According to r2SCAN, a neutral Pt vacancy in Y4PtAu3 [Pmm2] (32-atom cell) has an average DOS within approximately ±0.4 eV of the Fermi level of 0.680 states/eV per atom.
According to r2SCAN+D3(BJ), Se(Pt)^{0} in 1T-platinum(IV) selenide (27-site supercell) has a mean radial shift ⟨Δr⟩ of the defect's first neighbours (negative if inward) of 0.125 Å and a largest atomic shift in the host crystal of 0.127 Å.
According to HSE06, He(i)^{0} in Sn2Au9Ca3 [C2/m, #12] (vs. pure elements, 28 atoms/cell) (remark: doubtful: it includes the strain energy of another functional's geometry) has a defect formation energy of 1.2 eV.
According to HSE06, a (11-20)-oriented Ta3TiC2Sn2 surface [P3m1, #156] (4.8 Å thin film) has a calculated VBM–CBM gap of 0.0 eV.
At the HSE06 level, Hf(V) in tetragonal scheelite bismuth vanadium tetraoxide (1 in every 4 substituted) (remark: doubtful: it includes the strain energy of another functional's geometry) shows a ΔE_sub of -0.5 eV.
According to r2SCAN, a (11-20)-oriented ZnNiY2O6 surface [R-3, #148] (8.1 Å thin film) has an ionization potential of 6.5 eV.
According to HSE06, O(i)^{0} in LuLaCs2S4 [P-3m1, #164] (32-site supercell) has a calculated maximum gap around the Fermi energy of 3.154 eV and a calculated energy separation between the highest filled and lowest empty states of 3.154 eV.
According to LDA, V(Ca)^{0} in Ca2NH (dicalcium nitride hydride) [Fd-3m, #227] (32-site supercell) has a calculated maximum gap around the Fermi energy of 1.506 eV and a calculated energy separation between the highest filled and lowest empty states of 0.050 eV.
According to rVV10, an atomically thin sheet of MoTaS3Se [Pmc21, #26] (1L) has a ΔEf of -0.9 eV/atom.
At the HSE06 level, the (001) surface of PdAgF4 [P21/c] (8.4 Å film) (remark: doubtful: a missing or small moment may come from starting with too little spin, or none) shows a calculated VBM–CBM gap of 0.0 eV.
According to HSE06, a (110)-oriented AuNbZr2 surface [P4/mmm, #123] (4.8 Å thin film) has an electron work function of 4.0 eV.
At the HSE06 level, a (100)-oriented ZrHfAs2S2 surface [Imm2, #44] (3.6 Å thin film) (remark: doubtful: it includes the strain energy of another functional's geometry) shows a surface energy γ of 1.0 J/m².
According to PBEsol, the (100) surface of Ta2Co2Al [P4/mbm] (13.6 Å film) has an average DOS within approximately ±0.2 eV of the Fermi level of 0.764 states/eV per atom.
According to r2SCAN+rVV10, Mn(Ir)^{0} in AlIrMn2 [F-43m, #216] (32-site supercell) has an average DOS within approximately ±0.4 eV of the Fermi level of 0.388 states/eV per atom, a degree of spin polarisation around EF of -4.61 %, a net spin magnetisation per cell of 64.7 μ_B and a maximum atom-resolved spin moment of 3.965 μ_B.
At the r2SCAN0 level, P(O) (site 2 of 3) in Cs3HSe2O8 phase III (P doping level: 3.12%) shows a calculated maximum gap around the Fermi energy of 3.973 eV, a calculated energy separation between the highest filled and lowest empty states of 3.973 eV, a net spin magnetisation per cell of 1 μ_B and a maximum atom-resolved spin moment of 0.133 μ_B.
According to r2SCAN, MgCaBa3 [Cmcm, #63] has a lattice parameter a of 6.443 Å, a length of lattice vector b of 25.02 Å and a lattice parameter c of 6.413 Å.
At the PBEsol level, the (010) surface of CuPdBiSe3 [P212121] (7.9 Å film) shows an ionization potential of 5.2 eV.
According to HSE06, Fe9Co2Pt [P4/mmm] has an average DOS within approximately ±0.4 eV of the Fermi level of 0.298 states/eV per atom, a degree of spin polarisation around EF of -34.56 % and a maximum atom-resolved spin moment of 3.179 μ_B.
At the EAM (force field) level, CoW4MoTa6 [Imm2, #44] shows a bulk modulus B0 of 212 GPa.
According to r2SCAN, Pb(Si) in D88 Zr5Si3 (Pb doping level: 16.7%) has a lattice parameter a of 8.085 Å, a lattice parameter c of 5.632 Å, an avg. dopant–NN distance (11 neighbors) of 3.030 Å and an atomic volume change ΔΩ/Ω0 of 3.753 %.
According to HSE06, Al2Ag3NaB2S8 [C2, #5] has a median optical transition energy E_med of 7.275 eV.
At the TM level, Sb(Se) in Bi2Sc2K2Se [I4/mmm, #139] (1 in every 5 substituted) shows an average DOS within approximately ±0.4 eV of the Fermi level of 0.306 states/eV per atom.
According to PBEsol, a neutral Zr interstitial in Sc6ZrSe8 [I4/mmm] (30-atom cell, from the pure elements) (remark: doubtful) has a defect formation energy of 0.3 eV.
According to r2SCAN, V(Zn)^{0} (site 2 of 2) in Zn3BeS2Se2 [Cmm2, #35] (32-site supercell) (remark: doubtful: the moment doesn't fit the electron count, so bands are partly filled on this k-mesh) has a calculated maximum gap around the Fermi energy of 2.660 eV and a calculated energy separation between the highest filled and lowest empty states of 0.000 eV.